DFT results

gas-phase protolysis Cu(iPr-amd) + HCOOH → Cu(HCOO) + HiPr-amd, HiPr-amd: N,N'-diisopropylacetamidine, iPr-amd: N,N'-diisopropylacetamidinate by PBE0-D3(BJ)//ωB97X-D3(BJ) (remark: the same calculation in ωB97M-V missed its lab check on transition metals' reaction enthalpies) => ΔrH(298 K) -22.8 kJ/mol
gaseous HfCl(NH2)3⁻, doublet, anion of: triamidochlorohafnium by ωB97X-D3(BJ) (remark: the ion is at best metastable) => E_ZPE 2.002 eV
InGaZnO4 with an amorphous structure, In atom (bonded to 6 O; 2.83 Å from the defect) at interstitial H (charge -1; as a hydroxyl; nearest metals Ga at 2.4 Å, Zn at 2.6 Å, In at 2.8 Å, Ga at 3.1 Å and Zn at 3.3 Å) by r²SCAN (remark: such values missed their lab check, which had only other elements; a learned potential made the glass; metals trap two of the electrons, and in HSE06 such forms are almost never as stable as charge +1; includes a lasting rearrangement of the glass) => ¹¹⁵In NMR quadrupolar coupling parameter C_Q -291 MHz, quadrupole asymmetry parameter η 0.28
amorphous indium gallium zinc oxide with an atomic ratio of In:Ga:Zn = 2:1:3, Zn atom (bonded to 4 O; 3.52 Å from the defect) at interstitial H (charge -1; as H on metal; nearest metals Ga at 1.6 Å, Ga at 2.0 Å, Zn at 2.6 Å, Zn at 3.1 Å and In at 3.3 Å) by LAK on r2SCAN geometries (remark: such values missed their lab check; a learned potential made the glass; usually not the lowest form at this charge) => ⁶⁷Zn quadrupolar coupling constant C_Q -23.3 MHz
*CH2CHCH2 + *O → *CH2CCH2 + *OH on Ir(111) by optB88-vdW//rev-vdW-DF2 (remark: not checked against measurements) => reaction energy relative to isolated adsorbed species, without coadsorbate interactions 0.27 eV
surface reaction CHC_ads → C2_ads + H_ads on RhAl(110), Al/Rh termination by RPBE//rev-vdW-DF2 (remark: not checked against measurements) => reaction energy relative to isolated adsorbed species, without coadsorbate interactions 0.25 eV
m-HfO2, point defect Cu(Hf), spin magnetic moments of 1 and 2 μB in charge states 0 and -1, respectively, metastable in charge state 0 by HISS (remark: the same atoms are lower as another defect; may be a broken-symmetry spin state; the spin is unsure; this method missed its lab check) => charge-state transition level (0/−) referenced to the VBM 1.14 eV, charge-state transition level (0/−) under the CBM 5.43 eV
anatase TiO2 with 1 Ca for Ti and 2 F for O in 16 formula units, lowest arrangement found, stress-free, space group P-4m2, the ideal anatase cell's axes a ≤ b by r2SCAN+rVV10 (remark: not checked against measurements) => unit-cell dimension a 3.781 Å, b-axis length 3.781 Å, cell parameter along the c axis 9.867 Å, unit-cell volume per formula unit (V/Z) 35.27 Å^3
Si0.5Ge0.5(100)(2×1) with one H per dimer atom, etch step (*Ge)(*GeH)(*Si)SiH + HF(g) → (*Ge)(*Si)SiHF + *GeH2 (HF breaking the Si-Ge dimer bond), initial bond lengths at one Si site: Si–H 1.49 Å, Si–Si 2.36 Å, Si–Ge 2.40 and 2.45 Å, cell area 1.22 nm² by transition-state theory on RPBE//r2SCAN+rVV10 (remark: r2SCAN+rVV10 missed its lab check on barriers; one random arrangement of the alloy) => log10(rate/s⁻¹) per free site, from the gas at 1 Torr and 25 °C -20.4, log10(rate/s⁻¹) per free site, from the gas at 1 Torr and 250 °C -10.2, log10(rate/s⁻¹) per free site, from the gas at 1 Torr and 600 °C -4.6
single rhodium adatom on the hydrogen-terminated (110) surface of silicon (one hydrogen atom per top-layer atom), not restricted to non-reactive adsorption by HSE06+D3(BJ)//r2SCAN+rVV10 (remark: the same calculation in r2SCAN+rVV10 missed its lab check; it reacts with the surface, and a lower structure may well be missing) => energy gain on adsorption of an isolated atom, E(slab) + E(free atom) − E(adatom/slab) 3.90 eV
Co adatom layer on CoAl(110) terminated by both Al and Co atoms, 0.91 nm² surface supercell by rev-vdW-DF2 => work function at a coverage of 17.6 per nm² 5.24 eV, layer-averaged Bader charge of the adsorbates at a surface density of 17.6 nm⁻² -0.25 e
AlN (10-10) surface, bare before adsorption, with 19.4 × 10¹⁴ H atoms/cm² adsorbed, surface unit cell of 0.93 nm² by r2SCAN+rVV10 (remark: a rebuilt layer, which a real surface needn't reach) => mean Bader charge of lifted surface Al bonded to 3 H from the added atoms, before modification 2.43 e, average Bader charge after modification on lifted surface Al bonded to 3 added H 2.37 e, initial mean length of the Al–N back bonds that survive modification, for surface Al that ends up lifted and bonded to 3 added H 1.760 Å, average length of the remaining back bonds to N on the modified surface, for lifted surface Al binding 3 added H 1.874 Å
an isolated pair of neutral K and Lu atoms, lowest electronic state found by scalar-relativistic r2SCAN => E_HOMO at R = 2.2 Å -2.42 eV, E_HOMO at R = 2.4 Å -2.46 eV, E_HOMO at R = 2.6 Å -2.40 eV, E_HOMO at R = 2.8 Å -2.31 eV, E_HOMO at R = 3 Å -2.21 eV, E_HOMO at R = 3.25 Å -2.10 eV
h-BN (P63/mmc), Ca on B's site by HSE => r_min(Ca–N), charge state q = +1 2.24 Å, Ca dopant offset from the lattice site at q = +1 1.39 Å, r_min(Ca–N), charge state q = 0 2.14 Å, Ca dopant offset from the lattice site at q = 0 1.21 Å, r_min(Ca–N), charge state q = -1 2.15 Å, Ca dopant offset from the lattice site at q = -1 1.18 Å
Pt (Fm-3m, No. 225), point defect O(i), at 1 bar O2, assuming no compound formation by r2SCAN+rVV10 on rescaled r2SCAN geometries (remark: the same calculation in r2SCAN missed its lab check on heats of solution; run without spin, though r2SCAN would give the crystal moments) => log10 of the oxygen solubility (atoms per host atom) at 100 °C -24.3, log10 of the oxygen solubility (atoms per host atom) at 400 °C -15.5, log10 of the oxygen solubility (atoms per host atom) at 800 °C -11.4
tetragonal Hf0.5Zr0.5O2 in P42/nmc with Y at 3.12% and Gd at 3.12% of the cation sites and O vacancies at 1.56% of the O sites for charge neutrality, zero stress, one Hf15Zr15YGdO63 special quasirandom structure (SQS) by r2SCAN+rVV10 => average transverse effective charge Z*T of Y 3.97 e, average transverse effective charge Z*T of Hf 5.28 e, average transverse effective charge Z*T of Zr 5.39 e, average transverse effective charge Z*T of Gd 4.06 e, average transverse effective charge Z*T of O -2.67 e